| crystal | symmetry | system | functional | remark | result |
|---|---|---|---|---|---|
| baddeleyite-type HfO2 | - | In–Zr defect pair (InHf–ZrHf), charge 0, spin 1/2, about C1 symmetry, nucleus: Zr with 7 O at 2.02 to 2.27 Å, part of the defect, 3.87 Å from the atom with the most spin | DD-PBE0 on HSE06 geometries | the isotropic part lacks core polarization | ⁹¹Zr dipolar hyperfine term T (A∥ = a_iso + 2T) -0.08 MHz |
| C | Fd-3m | Ag on C's site, charge +1, spin 1, about C3v symmetry, nucleus: C with 3 C at 1.50 Å and 1 Ag at 1.90 Å, 3.03 Å from the atom with the most spin | HSE06 | - | smallest-magnitude principal value of the ¹³C hyperfine tensor -1.11 MHz; middle principal component of the carbon-13 HFC tensor (ordered by magnitude) -1.11 MHz; A(¹³C) principal value (largest in magnitude) -15.2 MHz; core contribution to A_iso(¹³C) 5.34 MHz |
| Si_2O≡Si dangling bond near the Si(001)/Al2O3 interface | - | 0.6 Å into the Si from interface 2, the lower (001) face of Si against Al2O3, total charge 0, reaction: Si-H + HF → Si-F + H2 | RPBE | one path at one site in one model; not checked against measurements | IS energy vs. isolated neutral passivated site + HF(g) 0.63 eV; E_FS relative to isolated neutral passivated site + HF(g) -0.47 eV; asymptotic reaction energy (separated reactants to separated products) -1.08 eV |
| a shorted capacitor of wurtzite Al0.67Sc0.33N (0001) between Ti-ended TiN(111) electrodes | - | 8 cation planes thick, ordered alloy with zigzag chains of the rarer cation, rock-salt TiN strained to fit the film, abrupt single-domain model, with Hf in place of all the outermost cations at its top interface, polarized away from the top interface | TASK on r2SCAN+rVV10 geometries | the same calculation in HSE06 missed its lab check; the electrode is strained by up to 5.6% | Schottky barrier for electrons Φ_Bn (P away from the contact) 1.11 eV; electron injection barrier at the electrode to which the polarization points 2.17 eV; E_F − E_V at the interface that the polarisation points away from 2.96 eV; hole injection barrier at the electrode to which the polarization points 1.90 eV |
| non-crystalline SnO2 | - | one H2 molecule, at one cell's bottleneck, in a ring of 4 Sn and 4 O atoms, centred 1.6 Å from the nearest atom of the undisturbed glass, closest contact H to O 1.79 Å | r2SCAN on r2SCAN+rVV10 geometries | not checked against measurements; a learned potential made the glass; for the intact gas, which may also react with the glass | permeation barrier (highest point on the lowest-barrier path through the glass, relative to the free gas) 3.12 eV; E_a for diffusion (highest transition state on the easiest route through the glass vs. the most stable site) 3.14 eV |
| clean AlAs(001)-c(4×4)β | - | reaction Al(CH3)3(g) → Al(CH3)2* + CH3* (dissociative adsorption) at the two atoms of one dimer (bare As and bare As), the dimer is the middle one of its block, 1.28 nm² cell | r2SCAN+rVV10 | - | zero-point vibrational energy (ZPVE) correction to the barrier from the adsorbed state 0.02 eV; change in zero-point energy from the separated reactants to the transition state 0.04 eV; zero-point energy correction to the adsorption energy before reaction 0.02 eV; zero-point-energy change from the separated reactants to the product 0.07 eV |
| cubic ordered AlSb0.125As0.875 | No. 216 | substitutional Zr on the Al site (ZrAl), ordered alloy, 16e, As×4 at 2.48 Å on average | r2SCAN with HSE06 band edges + a polaron self-interaction correction | this method missed its lab check on levels | zero-phonon energy for hole capture at a centre of charge 0 1.14 eV; structural relaxation energy after a defect of charge 0 captures a hole 0.10 eV; PL FWHM (300 K, hole capture, initial charge 0) 0.17 eV |
| Sb impurity at the Sigma 3 (112) symmetric tilt boundary about [1-10] in bcc Mo | - | areal solute density 1/0.73 nm⁻² | r2SCAN | this method missed its lab check | min E_seg vs. substitutional solute in bulk Mo (E_seg < 0: segregation favored) -0.32 eV |
| aniline adsorbed on α-cristobalite SiO2(101) with 4.9 OCH3 per nm² | - | coverage 0.61 per nm², reacted: split into C7H9N (with CH3 from the surface, unbound) and H (on O), 1 N-H bond opened | r2SCAN+rVV10 | not checked against measurements; other products may be lower | energy change on reactive adsorption of the gas-phase molecule (negative if exothermic) -1.03 eV |
| Si | - | Bi–C defect pair (BiSi–CSi), overall spin moment 0 μB when the defect charge is +1, 1 μB when it is 0 | HSE06 | - | (+1/0) thermodynamic transition level above the valence band edge 0.78 eV; (+1/0) thermodynamic transition level below the conduction band edge 0.36 eV |
| gas-phase dissociative ionization e⁻ + Hf(NHtBu)(OMe)3 → Hf(NHtBu)(OMe)2⁺ (rearranged) + OCH3 + 2 e⁻ | - | - | PBE0-D3(BJ)//ωB97X-D3(BJ) | not checked against measurements | reaction threshold energy from thermochemistry at 0 K 10.43 eV |
| the reaction cyclo[C(CH3)(Si)CHCHCHCH]* → (MeCp)* + Si* on Si-terminated HfSi(210) (axes b < c < a) | - | - | RPBE//rev-vdW-DF2 | not checked against measurements | surface reaction energy ΔE, each adsorbate in its own cell -0.86 eV |
| amorphous In-Ga oxide (In:Ga = 1:5) | - | O atom (bonded to 1 In and 2 Ga; 2.66 Å from the defect) at an O vacancy holding two H (charge 0; as two H on metals; the missing O was bonded to 1 In and 2 Ga; nearest metals Ga at 2.0 Å, In at 2.0 Å, Ga at 2.4 Å, Ga at 3.0 Å and Ga at 3.2 Å) | r2SCAN | not checked against measurements; a learned potential made the glass; with the core hole its sign may differ | ΔE_B(O 1s, initial state) with respect to the pristine-film O average -0.49 eV; change in the atom's initial-state O 1s binding energy on introducing the defect 0.07 eV |
| amorphous In2O3 (a-In2O3) | - | O atom (bonded to 4 In; 3.09 Å from the defect) at an O vacancy with one H 3.8 Å away (charge -1; as H on metal; the missing O was bonded to 3 In; the metals nearest to the vacant site are In at 1.8 Å, In at 1.9 Å, In at 2.2 Å, In at 3.5 Å and In at 3.5 Å) | HSE06 on r2SCAN geometries | such values missed their lab check; a learned potential made the glass; it may ionize in a larger cell; metals trap two of the electrons, and in HSE06 such forms are almost never as stable as charge +1 | ¹⁷O C_Q -2.17 MHz |
| reaction HCOOH* → HCO* + OH* on Ir(211) precovered with 1.6 hfac per nm² | - | 1.82 nm² cell, hfac: hexafluoroacetylacetonate | RPBE//rev-vdW-DF2 | the barrier may be too high, as the path starts above the reactants' lowest state; any barrier to entering the layer is left out | transition-state level on the energy profile, with the gas-phase reactant as zero 0.59 eV |
| tetragonal SrTiO3 | - | substitutional Cr on the Ti site (CrTi), charge 0, spin 1, about C1 symmetry, nucleus: Cr with 6 O at 1.80 to 2.01 Å, part of the defect and with the most spin | DD-PBE0 on HSE06 geometries | not checked against measurements; some of the distortion may be the host's own | eQV_zz/h at the ⁵³Cr nucleus 26.3 MHz |
| GaN (gallium nitride) | - | B–Li defect pair (BGa–LiGa), net charge -2 e | r2SCAN | such values missed their lab check, which had only other elements | Ga 2p BE(defective) − BE(pristine), initial state only, 2-atom mean for the lower-valued of 2 kinds of site at 2.6 Å from the defect centre -0.89 eV; initial-state ΔE_B(Ga 2p) w.r.t. perfect crystal (avg. of 2 atoms at r = 2.6 Å from defect center, higher-valued of 2 site types at this r) -0.80 eV; Ga 2p BE(defective) − BE(pristine), initial state only, 2-atom mean for the lower-valued of 2 kinds of site at 3.5 Å from the defect centre -0.95 eV; initial-state Ga 2p core-level shift (CLS, binding-energy scale) from pristine bulk for one atom in the shell 3.5 Å from the defect center, higher in value of the shell's 2 site classes -0.55 eV; initial-state contribution to the Ga 2p XPS binding-energy shift from the pristine crystal, averaged over 2 atoms 4.1 Å from the defect centre -0.48 eV; initial-state contribution to the Ga 2p XPS binding-energy shift from the pristine crystal, averaged over 2 atoms 4.2 Å from the defect centre -0.93 eV |
| N2H4* → NH2NH* + H* on Ru(0001) with 1.3 2,4-dimethylpentadienyl ligands per nm² preadsorbed | - | 1.59 nm² cell, dmpd: 2,4-dimethylpentadienyl | r2SCAN+rVV10//rev-vdW-DF2 | the same calculation in rev-vdW-DF2 missed its lab check on clean surfaces' barriers; any barrier to entering the layer is left out | transition-state level on the energy profile, with the gas-phase reactant as zero -0.71 eV |
| gas-phase ion-pair formation e⁻ + W(CO)4(PMe3) → W(CO)4⁻ + PMe3⁺ + e⁻ | - | - | ωB97M-V//ωB97X-D3(BJ) | not checked against measurements | reaction threshold energy from thermochemistry at 0 K 8.10 eV |
| diffusion of the pair of substitutional Mn and a vacancy on Al sites along the (112)[1-10] symmetric tilt grain boundary in θ-CuAl2 | - | - | r2SCAN | not checked against measurements; the defect's lowest form includes an antisite, and might come apart; a path might leave an antisite behind; a lower path may exist | activation energy for migration along [1-10] 1.40 eV; activation energy for migration along [11-1] 1.40 eV; lowest-direction migration energy relative to bulk 0.57 eV; migration barrier in the easiest direction minus the bulk's, plus the segregation energy -0.46 eV |
| interfacial diffusion of Co along the Ti-terminated Rh(111)–TiN(111) coincidence boundary | - | 16:13 surface unit cells, twist angle 13.9°, in-plane strain in TiN of -0.4% and -0.4% | RPBE | the same calculation in r2SCAN missed its lab check; an idealized interface | ΔE_seg (reference: most stable solute site in bulk Rh, negative = segregation favored) -0.04 eV |
| V_N–2F complex near the HfO2/GaN(0001) interface | - | 1.5 Å inside GaN from interface 1, HfO2/GaN on the (0001) Ga face | HSE06 | one site in one model | net magnetic moment (spin only) in charge state -1 0.00 μ_B |
| cubic Cu | No. 225 | cleavage fracture on a (111) plane decorated with Ag_Cu substitutional defects, 18.09 Ag atoms/nm² (1 per primitive in-plane cell), charge-neutral supercell, cleaved between atomic layers 2.06 Å apart | PBEsol on rescaled r2SCAN geometries | not checked against measurements | ideal work of separation to form two relaxed surfaces 2.31 J m-2 |
| amorphous In-Ga-Zn oxide (In:Ga:Zn = 1:1:2) | - | Zn atom (neighbours O at 1.96, 2.00 and 2.01 Å; H at 1.60 Å; nearest metal Zn at 2.73 Å; 1.6 Å from the defect) at an O vacancy holding one H (charge -1; as H on metal; the missing O was bonded to 1 Ga and 2 Zn; nearest metals Zn at 1.6 Å, Ga at 1.7 Å, Zn at 2.1 Å, Zn at 3.2 Å and Ga at 3.3 Å) | r2SCAN | not checked against measurements; a learned potential made the glass; it may ionize in a larger cell; metals trap two of the electrons, and in HSE06 such forms are almost never as stable as charge +1; without the cell's charged background, about 0.2 eV higher per unit of positive charge; with the core hole its sign may differ | ΔE_B(Zn 1s, initial state) with respect to the pristine-film Zn average 0.36 eV; change in the atom's initial-state Zn 1s binding energy on introducing the defect 0.33 eV |